Simulation summary

compound  space group  case  theory  mean density of states in a window of roughly ±0.2 eV centred on EF [states/eV per atom]
WVO4  Cmmm, orthorhombic  (010) slab, 10.1 Å slab  LDA  0.555